Computed values

Task: estimate the transition-state theory on optB88-vdW//r2SCAN+rVV10 result for the reaction Hf(OtBu)4 → C16H35HfO4* + H* (by C-H scission, on the surface's metal atoms; Hf(OtBu)4 = tetrakis(tert-butoxo)hafnium) on Ru(0001), with a quarter layer of O in hcp hollows (2×2) (1.76 nm² cell, gas at 10 Pa) (remark: r2SCAN+rVV10 missed its lab check on sticking probabilities; assumes that the H is carried off; includes a rearrangement of the surface; other bonds change too; with estimated vibrations).
Answer: log10 of the net rate per site in s⁻¹ at 150 °C, for this reaction in the absence of competing ones 4.1, log10 of the net rate per site in s⁻¹ at 250 °C, for this reaction in the absence of competing ones 4.0, log10 of the net rate per site in s⁻¹ at 350 °C, for this reaction in the absence of competing ones 3.4 and log10 of the net rate per site in s⁻¹ at 450 °C, for this reaction in the absence of competing ones 2.1

Q: What does transition-state theory on HSE06-D3(BJ)//r2SCAN+rVV10 give for the reaction HfCl4 → HfCl3* + Cl* at a full inhibitor layer of butanethiol (bound by BuSH + OH* → C4H9S* + H2O; 5.8 per nm²), less one molecule per cell, on hydroxylated (0001) face of hexagonal La2O3 at an areal OH density of 10.0 nm⁻² (1.20 nm² cell, gas at 10 Pa) (remark: not checked against measurements; from a constrained structure, not a true saddle; other bonds change too; the inhibitors move aside, over an unknown barrier; the slab has a lower form; the surface has many forms, and lower ones may exist; the top may be a constrained point on the way into the layer; with estimated vibrations)?
A: The log10 k_fwd (k_fwd in s⁻¹, adsorbed reactant) at 250 °C is 8.2.

Q: What does optB88-vdW//r2SCAN+rVV10 give for the reaction [C6H6O3P]* + HfCl4 → Cl* + [C6H6O3P]HfCl3* at a full inhibitor layer of phenylphosphonic acid (bound by PhPO3H2 + OH* → PC6H5O3* + H* + H2O; 3.3 per nm²) on amorphous HfO2 with 6.7 OH/nm² (1.19 nm² cell) (remark: not checked against measurements; one patch of a glass that a learned potential made; the top may be a constrained point on the way into the layer; the top of the way in, as none of the reaction's own was located)?
A: The E_TS − E(separated reactants) is -0.59 eV.

Task: estimate the rev-vdW-DF2//r2SCAN+rVV10 result for bis(ethylcyclopentadienyl)ruthenium adsorbed on a full inhibitor layer of 3-hexyne (bound by hexyne + H* → C6H11*; 2.8 per nm²), less one molecule per cell, on Cu2O(100) with 5.6 bridging OH per 100 Å² (model for the native oxide on copper) (1.43 nm² cell) (remark: not checked against measurements).
Answer: energy change on adsorption of the intact molecule (negative if bound) -0.93 eV

Task: estimate the transition-state theory on rev-vdW-DF2//r2SCAN+rVV10 result for bis(acetylacetonato)dioxomolybdenum adsorbed on a full inhibitor layer of aniline (bound by aniline → C6H6N* + ½ H2; 4.5 per nm²) on bare TiN(100) (1.78 nm² cell, gas at 10 Pa) (remark: not checked against measurements; its electronic state is in doubt; with estimated vibrations).
Answer: log10 of the equilibrium site occupancy (fraction of sites) by the intact molecule at 250 °C, neglecting reactions -9.9

Task: estimate the transition-state theory on rev-vdW-DF2//r2SCAN+rVV10 result for the reaction Ru(EtCp)2 → C14H17Ru* + H* (by C-H scission; Ru(EtCp)2 = bis(ethylcyclopentadienyl)ruthenium) at a full inhibitor layer of bis(dimethylamino)dimethylsilane (bound by SiMe2(NMe2)2 + H* → SiC4H12N* + C2H7N; 2.0 per nm²) on amorphous MoO3 with 4.1 OH/nm² (model of the native oxide on Mo) (1.46 nm² cell, gas at 10 Pa) (remark: not checked against measurements; a structure isn't fully relaxed; from a constrained structure, not a true saddle; its electronic state is in doubt; one patch of a glass that a learned potential made; the product can fall back, so it assumes a further step that takes 1 s; with estimated vibrations).
Answer: log10 of the net rate per site in s⁻¹ at 150 °C, for this reaction in the absence of competing ones -15.0, log10 of the net rate per site in s⁻¹ at 250 °C, for this reaction in the absence of competing ones -13.2 and log10 of the net rate per site in s⁻¹ at 350 °C, for this reaction in the absence of competing ones -13.3

Task: estimate the optB88-vdW//r2SCAN+rVV10 result for the reaction [C6H5O]* + HfCl4 → Cl* + [C6H5O]HfCl3* at a full inhibitor layer of phenol (bound by phenol → C6H5O* + ½ H2; 2.7 per nm²) on bare W(110) (1.48 nm² cell) (remark: not checked against measurements).
Answer: reaction energy with the products still adsorbed, referenced to the separated reactants -1.43 eV

Q: What does HSE06-D3(BJ)//r2SCAN+rVV10 give for the reaction [C6H5O]* + MoO2Cl2 → Cl* + [C6H5O]MoO2Cl at a full inhibitor layer of phenol (bound by phenol + OH* → C6H5O* + H2O; 4.1 per nm²) on amorphous SiO2 with 4.1 OH/nm² (1.45 nm² cell) (remark: not checked against measurements; one patch of a glass that a learned potential made; the slab has a lower form)?
A: The E_TS − E(separated reactants) is 1.60 eV, the surface reaction barrier starting from the adsorbed state is 2.22 eV, the reaction energy with the products still adsorbed, referenced to the separated reactants is 0.40 eV and the ΔE_r for non-interacting reactants going to non-interacting products is 1.22 eV.

Q: What does optB88-vdW//r2SCAN+rVV10 give for the reaction O-H* + Ru(tmm)(CO)3 → O-Ru(CO)3(tmm·H)* (Ru(tmm)(CO)3 = tricarbonyl(trimethylenemethane)ruthenium) at a full inhibitor layer of (dimethylamino)trimethylsilane (bound by SiMe3(NMe2) + H* → SiC3H9* + C2H7N; 2.3 per nm²) on hydroxylated rutile SnO2(110) carrying 4.7 terminal OH per nm² and 4.7 bridging OH per nm² (1.29 nm² cell) (remark: not checked against measurements; from a constrained structure, not a true saddle; other bonds change too; sensitive to the slab's thickness)?
A: The E_TS − E(separated reactants) is 3.04 eV, the surface reaction barrier starting from the adsorbed state is 3.55 eV and the increase in TS energy caused by the inhibitor, relative to the uninhibited surface, each at its best site is 2.52 eV.

Q: What does rev-vdW-DF2//r2SCAN+rVV10 give for the reaction AlCl3 → AlCl* + Cl* + Cl* at a full inhibitor layer of (dimethylamino)trimethylsilane (bound by SiMe3(NMe2) → SiC5H14N* + ½ H2; 2.0 per nm²), less one molecule per cell, on clean (110) surface of molybdenum (1.54 nm² cell) (remark: not checked against measurements)?
A: The reaction energy with the products still adsorbed, referenced to the separated reactants is -3.36 eV.

Task: estimate the optB88-vdW//r2SCAN+rVV10 result for the reaction O-H* + Ru(EtCp)2 → O-Ru(EtCp)* + EtCpH (Ru(EtCp)2 = bis(ethylcyclopentadienyl)ruthenium) on disordered RuO2 on Ru(0001) with an OH density of 3.8 nm⁻² (ruthenium native-oxide model) (1.57 nm² cell) (remark: not checked against measurements; its electronic state is in doubt; one patch of a glass that a learned potential made).
Answer: reaction energy with the products still adsorbed, referenced to the separated reactants -0.71 eV, ΔE_r for non-interacting reactants going to non-interacting products 1.17 eV, ΔE_r for non-interacting reactants going to non-interacting products, with the surface annealed 0.68 eV and energy required to desorb the gaseous product 1.87 eV

Q: What does transition-state theory on r2SCAN+rVV10 give for the reaction Ru(EtCp)* + H2 → RuH* + EtCpH on Si(100)-(2×1), with one H on each dimer atom, carrying the product of Si-H* + Ru(EtCp)(dmpd) → Si-Ru(EtCp)* + Hdmpd (1.18 nm² cell, gas at 10 Pa) (remark: not checked against measurements; other bonds change too; the reference surface relaxed to a lower form; the saddle may be that of another motion)?
A: The log10(k_rev/s⁻¹) at 250 °C is 3.2.